Calculated properties

At the CCSD(T)//ωB97X-D3(BJ) level, the gas-phase protolysis Al(CH3)2Cl + N2H4 → Al(NH2NH)(CH3)2 + HCl shows a reaction enthalpy at 298 K of 68.5 kJ/mol.
At the rev-vdW-DF2//PBE0-D3(BJ) level, the gas-phase reaction CH3CH2OH → C2H4 + H2O (remark: not checked against measurements) shows a reaction enthalpy at 298 K of 53.1 kJ/mol.
At the CCSD(T)//ωB97X-D3(BJ) level, the gas-phase reaction of RhCl(CO)2 with H2 giving the oxidative-addition product RhH2Cl(CO)2 (remark: the same calculation in ωB97M-V missed its lab check on transition metals' reaction enthalpies; a species has a lower, rearranged form) shows a reaction enthalpy at 298 K of -37.2 kJ/mol.
According to CCSD(T)//ωB97X-D3(BJ), the gas-phase reaction HfCl4 + C6H5OH → Hf(OC6H5)Cl3 + HCl (second reactant: a molecular model of a phenolic hydroxyl; surface modeled: an oxidised carbon mask, or a resist) (remark: not checked against measurements) has a reaction enthalpy at 298 K of -4.7 kJ/mol.
According to CCSD(T)//PBE0-D3(BJ), the gas-phase reaction WOF4 + H2 → W(O)HF3 + HF (remark: not checked against measurements) has a reaction enthalpy at 298 K of 120.2 kJ/mol.
At the r2SCAN-D4//ωB97X-D3(BJ) (ωB97X-V for some structures) level, the gas-phase oxidative addition Ru(PhEt) + SiH4 → RuH(PhEt)(SiH3) (PhEt: ethylbenzene) (remark: the same calculation in ωB97M-V missed its lab check on transition metals' reaction enthalpies) shows a reaction enthalpy at 298 K of -200.0 kJ/mol.
At the CCSD(T)//PBE0-D3(BJ) level, the gas-phase reaction CHCCHCHCHO → CHCCHCHCO + H shows a reaction enthalpy at 298 K of 355.5 kJ/mol.
At the ωB97M(2)//PBE0-D3(BJ) level, the gas-phase reaction Al(CH3)Br2 → Al(CH3)Br + Br (remark: not checked against measurements) shows a reaction enthalpy at 298 K of 426.5 kJ/mol.
At the ωB97M(2)//PBE0-D3(BJ) level, the gas-phase reaction GaMe2(OtBu) → GaMe2(OH) + Me2C=CH2 (remark: not checked against measurements) shows a reaction enthalpy at 298 K of 59.6 kJ/mol.
According to PW6B95-D3(BJ)//ωB97X-D3(BJ), the gas-phase reaction SiCl(CH3)3 + Si(NH2)(OSiH3)3 → Si(CH3)3(NH2) + SiCl(OSiH3)3 (second reactant: a molecular model of an amino group on oxide; surface modeled: silicon oxynitride) (remark: not checked against measurements) has a reaction enthalpy at 298 K of 27.7 kJ/mol.
At the PBE0-D3(BJ) level, the gas-phase reaction Zr(NMe2)3(OEt) → Zr(NMe2)3(OH) + C2H4 (remark: not checked against measurements) shows a reaction enthalpy at 298 K of 77.4 kJ/mol and a reaction entropy at 298 K and 1 bar of 169 J/(mol K).
According to CCSD(T)//PBE0-D3(BJ), the gas-phase reaction cyclo[C(O)CH2CHCHCHCHCHCH] → cyclo[C(O)CH2CHCHCHCHCCH] + H (remark: not checked against measurements; a species has a lower, rearranged form) has a reaction enthalpy at 298 K of 411.7 kJ/mol.
According to r2SCAN-D4//PBE0-D3(BJ), the gas-phase reaction GeCl3(OtBu) → GeCl3(OH) + Me2C=CH2 (remark: not checked against measurements) has a reaction enthalpy at 298 K of 65.6 kJ/mol.
According to ωB97M(2)//PBE0-D3(BJ), the gas-phase reaction Rh(thd)3 + H2 → RhH(thd)2 + Hthd (thd: 2,2,6,6-tetramethyl-3,5-heptanedionato) (remark: not checked against measurements) has a reaction enthalpy at 298 K of 93.6 kJ/mol.
According to r2SCAN-D4//PBE0-D3(BJ), the gas-phase reaction PH2Ph → PH + C6H6 (remark: not checked against measurements; a structure keeps a stray imaginary mode) has a reaction enthalpy at 298 K of 188.6 kJ/mol.
According to r2SCAN-D4//PBE0-D3(BJ), the gas-phase reaction ScCp2Cl → ScCpCl + Cp (remark: not checked against measurements) has a reaction enthalpy at 298 K of 398.6 kJ/mol.
At the r2SCAN+rVV10//PBE0-D3(BJ) level, the gas-phase reaction Al(MeCp)I2 → AlHI2 + cyclo[C(CH2)CHCHCHCH] (remark: not checked against measurements) shows a reaction enthalpy at 298 K of 214.4 kJ/mol.
According to r2SCAN-D4//PBE0-D3(BJ), the gas-phase reaction BiH2(NEtMe) → BiH2(NHMe) + C2H4 (remark: not checked against measurements) has a reaction enthalpy at 298 K of 84.4 kJ/mol.
According to CCSD(T)//PBE0-D3(BJ), the gas-phase reaction CH4 → CH3 + H has a reaction enthalpy at 298 K of 436.2 kJ/mol.
At the PBE0-D3(BJ) level, the gas-phase reaction BEt3 + HF → BEt2F + C2H6 shows a reaction enthalpy at 298 K of -141.8 kJ/mol and a reaction entropy at 298 K and 1 bar of 22 J/(mol K).
At the ωB97M(2)//PBE0-D3(BJ) level, the gas-phase reaction Si(iPr)(NMe2)3 → SiH(NMe2)3 + propene (remark: not checked against measurements) shows a reaction enthalpy at 298 K of 114.3 kJ/mol.
At the PBE0-D3(BJ) level, the gas-phase reaction CuCp + H2O → Cu(OH) + CpH (remark: not checked against measurements) shows a reaction enthalpy at 298 K of 69.4 kJ/mol and a reaction entropy at 298 K and 1 bar of 26 J/(mol K).
According to ωB97M(2)//PBE0-D3(BJ), the gas-phase reaction NHNH → H2 + N2 (remark: not checked against measurements) has a reaction enthalpy at 298 K of -203.5 kJ/mol.
At the PW6B95-D3(BJ)//ωB97X-D3(BJ) level, the gas-phase silylation Ru(acac)2(CO)2 + Si2H6 → Ru(SiH3)(acac)(CO)2 + SiH3OC(CH3)(CHC(CH3)(O)) (acac: acetylacetonate) (remark: not checked against measurements) shows a reaction enthalpy at 298 K of -36.6 kJ/mol.